Simulation summary

| crystal | space group | case | method | remark | highest Γ-point phonon frequency [1/cm] |
|---|---|---|---|---|---|
| scandium hafnium nitride (Sc3Hf2N4) | R-3m | - | DFT (PBEsol) | without LO-TO splitting | 582 |
| SrC4O4 | I41/amd | - | MACE-MPA-0 (machine-learned potential) | without LO-TO splitting | 2064 |
| Mg2Y6N | Fm-3m | - | r2SCAN meta-GGA | without LO-TO splitting | 326 |
| C3S8 | P-1 | P = 6 GPa | rVV10 | without LO-TO splitting | 1418 |